First-principles data

Calculations on the Mo interstitial (Mo_i) in ordered GeSe0.25S0.75 (P-1) (an ordered alloy) with DD-RSH-CAM yield a distance from the Mo atom to its nearest neighbour, S (charge +4) of 2.42 Å, a distance from the Mo atom to its nearest neighbour, S (charge +3) of 2.43 Å, a distance from the Mo atom to its nearest neighbour, Ge (charge +2) of 2.45 Å, a distance from the Mo atom to its nearest neighbour, Ge (charge 0) of 2.40 Å, a distance from the Mo atom to its nearest neighbour, Ge (charge -2) of 2.46 Å and a distance from the Mo atom to its nearest neighbour, S (charge -4) of 2.39 Å.